First-principles data

Within r²SCAN, Sc$_2$MnPt$_9$ in P4/mmm is found to have an elastic constant (C11) of 313 GPa, an elastic constant (C12) of 173 GPa, an elastic constant (C13) of 173 GPa, an elastic constant (C33) of 315 GPa, an elastic constant (C44) of 115 GPa and an elastic constant (C66) of 115 GPa.
CsRbHfF$_6$ in P$\bar{3}$1c was studied in r²SCAN shifted to the HSE06 gap, where its refractive index at 589 nm (across c) equals 1.42 and its refractive index at 589 nm (along c) equals 1.40.
Within r²SCAN+rVV10, Rb3Sc2ThTe6 in C2/m is found to have a states at Fermi level with spin-orbit coupling of 0.49 per eV per atom.
Within r²SCAN, LaSiP in Cmcm is found to have a reflectance (450 nm) of 40 %, a reflectance (550 nm) of 34 %, a reflectance (633 nm) of 34 % and a reflectance (650 nm) of 36 %.
Within r²SCAN+rVV10 shifted to the HSE06 gap, SrEuBr$_2$F$_2$ in P4mm is found to have an onset of direct absorption at 1 per μm of 3.67 eV, a theoretical onset above band gap of 0.27 eV, an onset of direct absorption at 10 per μm of 4.49 eV, a direct absorption at 589 nm of 0.00 per μm and an efficiency of an ideal solar cell 0.5 μm thick by direct absorption of 0.8 %.
Within r²SCAN+U, PbMn$_2$SnO$_8$ in Cmmm is found to have a volume of 11.1 Å³ per atom.
ScPdZn$_3$ in Pm$\bar{3}$m was studied in r²SCAN, where its nearest neighbours (Pd–Zn) equals 2.60 Å, its nearest neighbours (Zn–Zn) equals 2.71 Å and its nearest neighbours (Sc–Zn) equals 2.83 Å.
Within r²SCAN, ZrMnFe in Amm2 is found to have a shear modulus of 76.3 GPa, a Young's modulus of 185 GPa, a Poisson ratio of 0.21, a density of 7.15 g/cm³, a hydrostatic bulk modulus of 107 GPa and a universal anisotropy index of 0.02.
CH6Br3CaP in P1 was studied in r²SCAN+rVV10, where its energy above hull equals 7 meV/atom, its cohesive energy equals 3.42 eV/atom and its density equals 2.51 g/cm³.
Within r²SCAN+U, Cs2KMn3F12 in C2/c is found to have an elastic constant (C44) of 15.8 GPa, an elastic constant (C55) of 14.4 GPa, an elastic constant (C66) of 20.8 GPa, an elastic constant (C15) of 1.3 GPa, an elastic constant (C25) of 2.3 GPa and an elastic constant (C35) of -0.6 GPa.
Within r²SCAN, ErPtGe in Pnma is found to have a shear modulus of 60.6 GPa, a Young's modulus of 159 GPa, a Poisson ratio of 0.31, a density of 12.8 g/cm³, a hydrostatic bulk modulus of 136 GPa and a universal anisotropy index of 0.34.
LiMg$_2$Pt$_5$ in I4/mmm was studied in r²SCAN, where its width of hyperbolic range equals 0.00 eV and its mean interband ε2 from 800 to 2500 nm equals 31.
Within r²SCAN, barium monosilicide in Cmcm is found to have a wavelength (dip in reflectance) of 520 nm and a reflectance (dip in reflectance) of 34 %.
YBiGeO$_5$ in Pbca was studied in r²SCAN, where its hole mass (along b) equals 4.1 m_e, its hole mass (along a) equals 5.6 m_e and its hole mass (along c) equals 6.0 m_e.
Mn$_2$Pd$_8$S in P4/mmm was studied in r²SCAN, where its magnetisation equals 0.64 T and its spin polarisation at Fermi level equals 2 %.
Within r²SCAN, PdSn$_5$As$_4$ in I4/mmm is found to have a permittivity at 633 nm (ε1) of -18 and a permittivity at 633 nm (ε2) of 32.